r2SCAN ΔSCF gives a boron-on-nitrogen antisite neighboring an aluminum dopant on a boron site (B_N–Al_B) in hexagonal BN (at the measured lattice, charge -2, atom: B with 3 B at 1.60 to 1.79 Å and 1 Al at 1.88 Å, part of the defect) (remark: such values missed their lab check, which had only other elements) a B 1s XPS chemical shift relative to the defect-free host of -7.86 eV, an initial-state term of ΔEB(B 1s) (defective minus perfect crystal) of -6.62 eV and a final-state contribution to the B 1s core-level shift relative to the perfect crystal of -1.24 eV.